AM05 predicts that hexagonal Zr4GaO2S (P-6m2, #187) has an atomic volume of 14.9 Å^3/atom. GGA-PBEsol gives orthorhombic Ba2Pd3Ga (Pmm2, #25) an atomic volume of 25.3 Å^3/atom.